DFT results

At the SCAN level, WGeSi in I4mm (-3% biaxial strain in the (001) plane) shows a N(E) within ~0.2 eV of E<sub>F</sub> of 0.144 states/eV per atom.
According to LDA, CoFe in Pm-3m has a N(E) within ~0.2 eV of E<sub>F</sub> of 0.865 states/eV per atom, a mean carrier speed at the Fermi energy of 3.312 10⁵ m/s, a spin polarization P close to the Fermi level of -63.67 % and a largest on-site spin moment of 2.587 Bohr magnetons. Experimentally, it has an ordered moment of 2.9 μB (for Fe).
According to GGA-PBEsol, 211 MAX phase Zr<sub>2</sub>AlC (+1% uniaxial strain along [0001]) has a N(E) within ~0.2 eV of E<sub>F</sub> of 0.339 states/eV per atom, an E(ε) − E(0) of 1.038 meV per atom and a longitudinal stress in uniaxial tension (+) or compression (−) of 2.052 GPa.
At the LDA level, TiWO<sub>5</sub> in Amm2 (+3% biaxial strain in the (010) plane, other dimensions held) (remark: doubtful: the cell's symmetry or starting geometry may have kept it from a lower structure) shows a N(E) within ~0.2 eV of E<sub>F</sub> of 0.091 states/eV per atom.
At the PW91 level, MnPtNi2 in Pmm2 shows a N(E) within ~0.2 eV of E<sub>F</sub> of 0.989 states/eV per atom, a spin polarization P close to the Fermi level of 4.93 % and a largest on-site spin moment of 3.379 Bohr magnetons.
At the GGA-PBE level, WC-type MoN in P-6m2 shows a N(E) within ~0.2 eV of E<sub>F</sub> of 0.556 states/eV per atom and a mean carrier speed at the Fermi energy of 6.169 10⁵ m/s.
At the GGA-PBEsol level, ZrWMo<sub>2</sub>N<sub>4</sub> in P-3m1 (+2.4% biaxial strain in the (0001) plane) shows a N(E) within ~0.2 eV of E<sub>F</sub> of 0.422 states/eV per atom.
According to PBE+D3(BJ), P<sub>2</sub>Pd in I4/mmm has a N(E) within ~0.2 eV of E<sub>F</sub> of 0.521 states/eV per atom and a mean carrier speed at the Fermi energy of 5.421 10⁵ m/s.
At the GGA-PBE level, FeB-type YNi in Pnma shows a N(E) within ~0.2 eV of E<sub>F</sub> of 0.760 states/eV per atom.
At the r²SCAN level, LaAuAl<sub>3</sub> in I4mm (on the lattice of LaCuAl3) shows a N(E) within ~0.2 eV of E<sub>F</sub> of 0.232 states/eV per atom.
According to GGA-PBEsol, Ca<sub>2</sub>TiTaO<sub>6</sub> in P4/mmm (on the lattice of Sr2TiTaO6) has a N(E) within ~0.2 eV of E<sub>F</sub> of 0.213 states/eV per atom.
At the GGA-PBEsol level, AgCuIn in I4mm shows a N(E) within ~0.2 eV of E<sub>F</sub> of 0.251 states/eV per atom and a mean carrier speed at the Fermi energy of 11.83 10⁵ m/s.
According to GGA-PBEsol, Sr2PbNbO6 in Fm-3m has a N(E) within ~0.2 eV of E<sub>F</sub> of 0.184 states/eV per atom.
According to r²SCAN, Pb2NbTiO6 in P4/mmm has a N(E) within ~0.2 eV of E<sub>F</sub> of 0.238 states/eV per atom, a spin polarization P close to the Fermi level of 24.70 % and a largest on-site spin moment of 0.402 Bohr magnetons.
At the r²SCAN+D3(BJ)-ATM level, Sn4SiGe5 in Imm2 (+3% biaxial strain in the (001) plane) shows a N(E) within ~0.2 eV of E<sub>F</sub> of 0.059 states/eV per atom.
According to PBE+rVV10L, MnTiAsBi in P3m1 has a N(E) within ~0.2 eV of E<sub>F</sub> of 0.742 states/eV per atom, a mean carrier speed at the Fermi energy of 3.162 10⁵ m/s, a spin polarization P close to the Fermi level of 7.12 % and a largest on-site spin moment of 3.288 Bohr magnetons.